First-principles data

With ωB97X-D3(BJ), we obtain for the gas-phase protolysis TiH(CH3)Cp2 + H2 → TiH2Cp2 + CH4 a length of the newly formed Ti–H bond in the first product of 1.68 angstrom, a Mayer bond order (MBO) of the newly formed Ti–H bond in the first product of 0.88, a Hirshfeld charge of Ti in the first product of 0.23 e, a new H–C bond length in the second product of 1.10 angstrom and a Mayer's bond order for the new hydrogen-carbon bond in the second-listed product of 1.00.
Calculations on the gas-phase protolysis TiHCpCl2 + H2 → TiH2CpCl + HCl with ωB97X-D3(BJ) yield a length of the newly formed Ti–H bond in the first product of 1.68 angstrom, a Mayer bond order (MBO) of the newly formed Ti–H bond in the first product of 0.94, a Hirshfeld charge of Ti in the first product of 0.34 e, a new H–Cl bond length in the second product of 1.28 angstrom and a Mayer's bond order for the new hydrogen-chlorine bond in the second-listed product of 0.99.